First-principles data

the gas-phase dissociative ionization e⁻ + AlF2Cl → AlFCl + F⁺ + 2 e⁻ was studied in B2GP-PLYP-D3(BJ)//ωB97X-D3(BJ) (remark: not checked against measurements), where its thermochemical threshold E_th(0 K) equals 23.94 eV. Within ωB97M-V//ωB97X-D3(BJ), the gas-phase ion-pair formation e⁻ + Ir(PF3)4 → Ir(PF3)3⁺ + PF3⁻ + e⁻ (remark: not checked against measurements) is found to have a thermochemical threshold E_th(0 K) of 9.53 eV. the gas-phase dissociative ionization e⁻ + YCl2(NEtMe) → YCl(NEtMe)⁺ (rearranged) + Cl + 2 e⁻ was studied in PBE0-D3(BJ)//ωB97X-D3(BJ) (remark: not checked against measurements), where its thermochemical threshold E_th(0 K) equals 10.86 eV. Within ωB97M-V//ωB97X-D3(BJ), the reaction NOI(g) + e⁻ → NO(g) + I⁻(g) (remark: not checked against measurements) is found to have a thermochemical threshold E_th(0 K) of -2.50 eV. the gas-phase ion-pair dissociation e⁻ + MoBr2(CO)4 → MoBr(CO)4⁺ + Br⁻ + e⁻ was studied in B2GP-PLYP-D3(BJ)//ωB97X-D3(BJ) (remark: not checked against measurements; a ground state's spin is unsure), where its thermochemical threshold E_th(0 K) equals 7.18 eV. the gas-phase ion-pair formation e⁻ + Sb(iPr)Cl2 → Sb(iPr)Cl⁺ + Cl⁻ + e⁻ was studied in ωB97M-V//ωB97X-D3(BJ) (remark: not checked against measurements), where its thermochemical threshold E_th(0 K) equals 7.57 eV. Within PBE0-D3(BJ)//ωB97X-D3(BJ), the electron-attachment-induced fragmentation of vapor-phase RuCl2Br into RuClBr⁻ and neutral Cl (remark: not checked against measurements) is found to have a thermochemical threshold E_th(0 K) of -0.01 eV. the gas-phase dissociative electron attachment e⁻ + MoO(NMe2) → MoO⁻ + NMe2 was studied in PBE0-D3(BJ)//ωB97X-D3(BJ) (remark: not checked against measurements; a ground state's spin is unsure), where its thermochemical threshold E_th(0 K) equals 2.60 eV. Within CCSD(T)//ωB97X-D3(BJ), the electron-induced ion-pair dissociation of gaseous RuCl3(NH2) into NH2⁺ and RuCl3⁻ (remark: not checked against measurements; a large triples correction) is found to have a thermochemical threshold E_th(0 K) of 9.85 eV. the gas-phase electron-impact dissociative ionization BH2(SiH3) + e⁻ → SiH3⁺ + BH2 + 2e⁻ was studied in ωB97M-V//ωB97X-D3(BJ) (remark: not checked against measurements), where its thermochemical threshold E_th(0 K) equals 11.69 eV. Within CCSD(T)//ωB97X-D3(BJ), the gas-phase dissociative ionization e⁻ + NbCl4 → NbCl3⁺ + Cl + 2 e⁻ (remark: not checked against measurements) is found to have a thermochemical threshold E_th(0 K) of 12.08 eV. Within CCSD(T)//ωB97X-D3(BJ), the gas-phase ion-pair formation e⁻ + Sn(NEtMe) → Sn⁻ + NEtMe⁺ (rearranged) + e⁻ (remark: not checked against measurements) is found to have a thermochemical threshold E_th(0 K) of 6.54 eV. the gas-phase dissociative electron attachment e⁻ + Se(NEtMe)(OH) → Se(OH)⁻ + NEtMe was studied in ωB97M-V//ωB97X-D3(BJ) (remark: not checked against measurements), where its thermochemical threshold E_th(0 K) equals 0.48 eV. Within CCSD(T)//ωB97X-D3(BJ), the electron-attachment-induced fragmentation of vapor-phase CHFClI into CHFI⁻ and neutral Cl (remark: not checked against measurements) is found to have a thermochemical threshold E_th(0 K) of 1.81 eV. the gas-phase ion-pair formation e⁻ + i-C3F7CN → CF3CF(CF2)CN⁺ + F⁻ + e⁻ (parent molecule: heptafluoroisobutyronitrile) was studied in PBE0-D3(BJ)//ωB97X-D3(BJ) (remark: not checked against measurements), where its thermochemical threshold E_th(0 K) equals 11.14 eV. the gas-phase dissociative electron attachment e⁻ + SO2I2 → SOI2⁻ + O was studied in ωB97M-V//ωB97X-D3(BJ) (remark: not checked against measurements), where its thermochemical threshold E_th(0 K) equals 1.15 eV. Within ωB97M-V//ωB97X-D3(BJ), the gas-phase ion-pair formation e⁻ + VF5 → VF4⁺ + F⁻ + e⁻ (remark: not checked against measurements) is found to have a thermochemical threshold E_th(0 K) of 9.78 eV. the gas-phase dissociative ionization e⁻ + n-C3F7OCH3 → CH3OCFCF2CF3⁺ + F + 2 e⁻ (parent molecule: heptafluoropropyl methyl ether) was studied in B2GP-PLYP-D3(BJ)//ωB97X-D3(BJ) (remark: this method's mean absolute error is over its lab check's limit), where its thermochemical threshold E_th(0 K) equals 12.47 eV. Within r²SCAN-D4//ωB97X-D3(BJ), the gas-phase dissociative ionization e⁻ + InMe(nBu) → InMe + nBu⁺ (rearranged) + 2 e⁻ (remark: not checked against measurements) is found to have a thermochemical threshold E_th(0 K) of 7.99 eV. the gas-phase dissociative electron attachment e⁻ + ZnEt(nPr) → ZnEt + nPr⁻ was studied in B2GP-PLYP-D3(BJ)//ωB97X-D3(BJ) (remark: not checked against measurements), where its thermochemical threshold E_th(0 K) equals 2.92 eV. electron-impact ion-pair formation from gas-phase TaF2(OH) yielding TaF2⁺ and OH⁻ was studied in r²SCAN-D4//ωB97X-D3(BJ) (remark: not checked against measurements), where its thermochemical threshold E_th(0 K) equals 11.77 eV. the gas-phase dissociative ionization e⁻ + CuCl(CO) → CuCl⁺ + CO + 2 e⁻ was studied in B2GP-PLYP-D3(BJ)//ωB97X-D3(BJ) (remark: not checked against measurements), where its thermochemical threshold E_th(0 K) equals 12.04 eV. the gas-phase dissociative electron attachment e⁻ + NClBr2 → NBr2⁻ (as loosely held pieces) + Cl was studied in CCSD(T)//ωB97X-D3(BJ) (remark: not checked against measurements), where its thermochemical threshold E_th(0 K) equals -0.72 eV. Within PBE0-D3(BJ)//ωB97X-D3(BJ), VCl(g) + e⁻ → V⁻(g) + Cl(g) (remark: not checked against measurements) is found to have a thermochemical threshold E_th(0 K) of 3.88 eV.